crystal & space group & case & functional & ionization potential [eV] \\
\hline
ordered Mo0.5W0.5S2 & - & two-dimensional (2D) nanosheet & HSE06 hybrid DFT & 6.2 \\
BiSbTe3 & P2/m & sheet, 1 layer & PBE+D3 & 4.4 \\